formula	space group	theory	result
orthorhombic InZn2SbN4	Pmn21, orthorhombic	r2SCAN+rVV10	theoretical density 6.58 g/cc; energy above the convex hull of competing phases 11 meV atom⁻¹; energy of cohesion 3.58 eV per atom
triclinic V4Mg4Li3KSi16O48	P-1, triclinic	r2SCAN	shear modulus G 24 GPa; elastic modulus 61 GPa